compound	system	functional	remark	net Ir deposition per ALD cycle at 200 °C [atoms/nm²]
thermal ALD of Ir on Ir(111) from IrCl3, then Zn(C2H5)2	doses: 10 Pa for 2 s then 100 Pa for 10 s, with 5 s purges	a mean-field microkinetic model on RPBE//rev-vdW-DF2 (worse than guessing on published processes)	this model missed its lab check; unlimited, CVD-like growth from an endless supply of gas	0.39